Simulation summary

Calculations on a single O_Si defect 2.5 Å beneath the Si-terminated t-MoSi2(112) surface with r2SCAN+rVV10 on rescaled rev-vdW-DF2 geometries (remark: the same calculation in rev-vdW-DF2 missed its lab check on pure metals; metastable, as a structure with a displaced host atom lies over 1 eV lower) yield an E_f(O_Si) referenced to H2O(g) − H2(g) and solid Si of 3.30 eV and a segregation energy E_seg with respect to the same type of site at a depth of 4.4 Å (negative if this site is favoured) of -0.31 eV.